With PBE, we obtain for Sc3In2N5 in I4/mmm (remark: doubtful: the gap is so narrow that the bands may be inverted) a mean electron effective mass of 0.25 m_e.

Calculations on trigonal ReSnS2Se2 in #156 with MACE-MPA-0 (machine-learned potential) (remark: doubtful: it includes the strain energy of another functional's geometry) yield a formation energy of -0.1 eV/atom.

Calculations on hexagonal HfTiN2 in #187 with PBEsol yield a lattice constant a of 3.030 Å, a lattice constant c of 5.224 Å, a density of 10.17 g/cm³ and a mean distance to the nearest neighbour of 2.168 Å.

With r²SCAN, we obtain for monoclinic Y3In2Al2GaN8 in #8 a computed band gap of 1.7 eV.

Calculations on monoclinic TaW2Mo2 in #8 with PBEsol yield a formation energy of -0.1 eV/atom.

Calculations on cubic tantalum arsenide (TaAs) in #216 with PBEsol yield a volume of 24 Å³/atom.

With LDA (VWN), we obtain for tetragonal VHfCN in #123 a density of states within about 0.2 eV of the Fermi level of 0.610 states/eV per atom and a mean Fermi velocity of 4.466 10⁵ m/s.

Calculations on a sheet of Pb2SSe with r²SCAN+rVV10 yield a mean in-plane Young's modulus of the sheet of 39.58 N/m.